First-principles data

r²SCAN+rVV10 predicts that Pm-3m HfRu(110) on P63/mmc C(0001) has a W_sep of 0.87 J/m2, a smallest cross-interface atomic separation of 2.33 angstrom and a ΔΦ (HfRu relative to C) of 0.22 eV.
r²SCAN+rVV10 predicts that Nb₃Te(100) (Pm3̄n) grown on Y₂BiO₂(101) (I4/mmm) has a W_sep of 1.89 J/m2, a smallest cross-interface atomic separation of 2.13 angstrom and a ΔΦ (Nb₃Te relative to Y₂BiO₂) of -0.11 eV.
r²SCAN+rVV10 gives Ag(100) (Fm3̄m) grown on Bi₂O₃(010) (P2₁/c) (remark: this method failed a lab check: work of separation) a W_sep of 0.61 J/m2.
r²SCAN+rVV10 predicts that ScPd₃(110) (Pm3̄m) grown on Ag₂MoO₄(110) (Fd3̄m) (remark: this method failed a lab check: work of separation) has a W_sep of 2.57 J/m2.
r²SCAN+rVV10 predicts that Bi₂GeTe₄(0001) (R3̄m) grown on BaS(100) (Fm3̄m) has a W_sep of 0.31 J/m2, a smallest cross-interface atomic separation of 3.57 angstrom and an interfacial dipole energy of 0.55 eV.
r²SCAN+rVV10 predicts that Pd₂Si(112̄1) (P6̄2m) grown on LaAlO₃(0001) (R3̄c) (remark: this method failed a lab check: work of separation) has a W_sep of 1.08 J/m2.
r²SCAN+rVV10 gives MgPd(110) (Pm3̄m) grown on Si₃N₄(101̄0) (P31c) (remark: this method failed a lab check: work of separation) a W_sep of 2.36 J/m2.
r²SCAN+rVV10 gives MnAl(001) (P4/mmm) grown on Cu₂HgGeS₄(001) (I4̄2m) (remark: this method failed a lab check: work of separation) a W_sep of 1.95 J/m2.
r²SCAN+rVV10 predicts that V₂AlC(0001) (P6₃/mmc) grown on MoS₂(0001) (R3m) (remark: this method failed a lab check: work of separation) has a W_sep of 2.27 J/m2.
r²SCAN+rVV10 predicts that Fm-3m Mg2Ge(110) on R-3c InF3(01-12) has a W_sep of 1.99 J/m2, a smallest cross-interface atomic separation of 1.91 angstrom and an interfacial dipole energy of -0.86 eV.
r²SCAN+rVV10 gives Ag(111)/MoN(0001) a W_sep of 1.76 J/m2, a work of adhesion (lesser of the work of separation and twice the metal surface energy) of 1.76 J/m2, a contact angle θ of 65 ° and an equilibrium interface separation deq of 1.74 angstrom.
r²SCAN+rVV10 predicts that SrHCl(001) (P4/nmm) grown on Cu₂ZnSiTe₄(001) (I4̄2m) has a W_sep of 0.44 J/m2, a smallest cross-interface atomic separation of 2.37 angstrom and an interfacial dipole energy of -0.45 eV.
r²SCAN+rVV10 gives I4/mmm TiGa3(101) on Fm-3m PbTe(100) (remark: this method failed a lab check: work of separation) a W_sep of 1.08 J/m2.
r²SCAN+rVV10 gives TmTl(110) (Pm3̄m) grown on Sc₂Si₂O₇(110) (C2/m) (remark: this method failed a lab check: work of separation) a W_sep of 1.20 J/m2.
r²SCAN+rVV10 predicts that Ta₆S(101̄) (C2/c) grown on AlB₂(0001) (P6/mmm) has a W_sep of 4.53 J/m2, a smallest cross-interface atomic separation of 2.33 angstrom and a ΔΦ (Ta₆S relative to AlB₂) of -2.21 eV.
r²SCAN+rVV10 predicts that Ag(001)/baddeleyite-type ZrO₂(001) (remark: this method failed a lab check: a work of adhesion's change between two substrates) has a W_sep of 0.78 J/m2, a work of adhesion (lesser of the work of separation and twice the metal surface energy) of 0.78 J/m2 and a contact angle θ of 113 °. In experiments on Ag on ZrO2, the work of adhesion is 0.43 J/m² (liquid metal).
r²SCAN+rVV10 predicts that Sb₂Se₃(100) (Pnma) grown on CdS(110) (F4̄3m) has a W_sep of 0.36 J/m2, a smallest cross-interface atomic separation of 3.01 angstrom and an interfacial dipole energy of -0.56 eV.
r²SCAN+rVV10 gives ThTe(110) (Pm3̄m) grown on GaSb(110) (F4̄3m) (remark: this method failed a lab check: work of separation) a W_sep of 1.24 J/m2.
r²SCAN+rVV10 predicts that I41md TaP(103) on P21/c La2SiO5(10-1) (remark: this method failed a lab check: work of separation) has a W_sep of 0.93 J/m2.
r²SCAN+rVV10 predicts that MgGeAs₂(110) (I4̄2d) grown on CdSiAs₂(110) (I4̄2d) has a W_sep of 1.58 J/m2, a min. cross-interface atomic distance of 2.35 angstrom and a dipole at the interface of -0.12 eV.
r²SCAN+rVV10 gives P-4m2 AlGaAs2(100) [zincblende (110)] on Fm-3m HfO2(110) a W_sep of 1.25 J/m2, a smallest cross-interface atomic separation of 1.71 angstrom and an interfacial dipole energy of 2.54 eV.
r²SCAN+rVV10 predicts that BaHBr(001) (P4/nmm) grown on CdTe(100) (F4̄3m) has a W_sep of 0.47 J/m2, a smallest cross-interface atomic separation of 3.09 angstrom and an interfacial dipole energy of -0.19 eV.
r²SCAN+rVV10 predicts that Sr(111)/TiSi-terminated Ti₅Si₃(101̄1) has a W_sep of 1.78 J/m2, a work of adhesion (lesser of the work of separation and twice the metal surface energy) of 0.86 J/m2, a contact angle θ of 0 ° and an equilibrium interface separation deq of 2.06 angstrom.
r²SCAN+rVV10 gives NiAs(101̄0) (P6₃/mmc) grown on MoC(101̄0) (P6̄m2) a W_sep of 2.40 J/m2, a smallest cross-interface atomic separation of 1.87 angstrom and a ΔΦ (NiAs relative to MoC) of -0.29 eV.
r²SCAN+rVV10 predicts that I4/mcm CuAl2(110) on Fm-3m Al(111) has a W_sep of 2.03 J/m2, a smallest cross-interface atomic separation of 2.66 angstrom and a ΔΦ (CuAl₂ relative to Al) of 0.36 eV.
r²SCAN+rVV10 predicts that TaC(100) (Fm3̄m) grown on Ba₂ZrS₄(001) (I4/mmm) (remark: this method failed a lab check: work of separation) has a W_sep of 0.77 J/m2.
r²SCAN+rVV10 predicts that ZrN(100) (Fm3̄m) grown on HfO₂(111̄) (P2₁/c) (remark: this method failed a lab check: work of separation) has a W_sep of 1.34 J/m2.
r²SCAN+rVV10 gives Pnma FeB(110) on R-3m RbYS2(10-14) (remark: this method failed a lab check: work of separation) a W_sep of 1.16 J/m2.
r²SCAN+rVV10 predicts that ZrSiSe(001) (P4/nmm) grown on Hf₂Si(101) (I4/mcm) has a W_sep of 1.47 J/m2, a smallest cross-interface atomic separation of 2.59 angstrom and a ΔΦ (ZrSiSe relative to Hf₂Si) of 1.50 eV.
r²SCAN+rVV10 gives Fe(110) on ZrO2(111) (baddeleyite structure) (remark: this method failed a lab check: a work of adhesion's change between two substrates) a W_sep of 1.71 J/m2, a work of adhesion (lesser of the work of separation and twice the metal surface energy) of 1.71 J/m2 and a contact angle θ of 113 °. Experimentally, Fe on ZrO2 has a work of adhesion of 1.37 J/m² (liquid metal, in Ar + H2, sessile drop contact angle).
r²SCAN+rVV10 predicts that Hf₃AlN(001) (Cmcm) grown on Ni₂Si(001) (Pnma) has a W_sep of 3.84 J/m2, a smallest cross-interface atomic separation of 2.30 angstrom and a ΔΦ (Hf₃AlN relative to Ni₂Si) of -0.56 eV.
r²SCAN+rVV10 gives P4/nmm LaSF(001) on I41/a BaMoO4(001) a W_sep of 0.95 J/m2, a smallest cross-interface atomic separation of 2.57 angstrom and an interfacial dipole energy of 1.16 eV.